trigonal BaLa11 (space group No. 164) by a learned potential, on slabs that it relaxed and DFT didn't => Wulff-averaged surface energy from slabs optimized by a machine learning interatomic potential without DFT relaxation 0.74 J/m², relative area of the predominant {hkl} family on the equilibrium crystal shape (ECS), from MLIP-optimized slabs without DFT reoptimization 39 %, Wulff shape flatness (MLIP-relaxed slabs, no DFT relaxation) 1.54, equilibrium crystal shape (ECS) elongation from MLFF-relaxed slabs without DFT relaxation 1, Wulff shape sphericity (MLIP-relaxed slabs, no DFT relaxation) 0.89